DFT results

MS1 run on CdSc3O [Pm-3m] finished: density of states within about 0.2 eV of the Fermi level = 0.466 states/eV per atom